Calculated properties

formula; symmetry; case; functional; remark; result; experiment
CdGa₄Sb₄S; R3m; holes; r2SCAN with spin–orbit coupling; The undoped crystal's own electrons and holes change the coefficient by 10 μV/K or more up to 10¹⁸ per cm³ at 600 K and up to 10¹⁹ at 900 K, and the second set's often at heavier doping and lower temperature too. Those values, of which some even have their sign reversed, hang on the gap, and on giving electrons and holes the same relaxation time. r2SCAN usually makes a gap too narrow. HSE06 gives these bands a gap of 0.55 eV; "Seebeck coefficient at 600 K (doping 1e+18 per cm³) 184 μV/K; Seebeck coefficient at 600 K (doping 1e+19 per cm³) 196 μV/K; Seebeck coefficient at 600 K (doping 1e+20 per cm³) 85 μV/K"; -
NiC₆N₂H₄Br₂; Pmc2₁; -; r2SCAN+rVV10; -; "energy above hull 246 meV/atom; cohesive energy 4.95 eV/atom; density 2.58 g/cm³"; -
Ca₄OCl₆; P6₃mc; calculated at 300 K; r²SCAN; -; "median free path (heat carriers) 10 nm; median speed (heat carriers) 2.4 km/s; median lifetime (heat carriers) 2.9 ps"; -
Ba2GaSbO; P21/m; at 600 K; r2SCAN+rVV10; -; "lattice thermal conductivity 1.2 W/(m K); isotopically pure lattice thermal conductivity 1.2 W/(m K); lattice thermal conductivity in 100 nm grains 1.0 W/(m K); lattice thermal diffusivity 0.89 mm²/s; isochoric heat capacity 1.37 MJ/(m³ K); heat capacity weighted anharmonic linewidth percent of frequency 3.9"; -
La₂MgPtO₆; R3̄; electrons; r2SCAN with spin–orbit coupling; -; "highest power factor over relaxation time (300 K) 15 ×10¹⁰ W/(m K² s); highest power factor over relaxation time (600 K) 29 ×10¹⁰ W/(m K² s); highest power factor over relaxation time (900 K) 34 ×10¹⁰ W/(m K² s)"; -
Nb₃B₂; P4/mbm; calculated at 300 K; r²SCAN; "metallic, and in good metals electrons carry most of the heat; the lattice part leaves out scattering by electrons, so may be too high"; "electronic thermal conductivity by Wiedemann Franz at 300 K 83 W/(m K); lattice thermal conductivity (a) 140 W/(m K); lattice thermal conductivity (b) 140 W/(m K); lattice thermal conductivity (c) 160 W/(m K)"; thermal conductivity 12 W/(m K) (300 K)
Ba2Ni(PO4)2; P21/c; -; r2SCAN+U; -; energy of formation -2.83 eV/atom; -
BaSr(SO₄)₂; P3̄m1; -; r²SCAN; -; "strongest infrared line 1095 cm-1; strongest infrared line's intensity 4280 km/mol; total infrared intensity 6955 km/mol; highest polar longitudinal frequency 1198 cm-1"; -